First-principles data

r²SCAN+U predicts that LiAsF6 in R-3 has a mass per unit volume of 3.52 g/cm^3 and an energy above the lowest-energy combination of other phases of -133 meV/atom.
r²SCAN gives Ar2NaIF6 in Fm-3m, no. 225 a net spin moment of 0.00 μB/atom.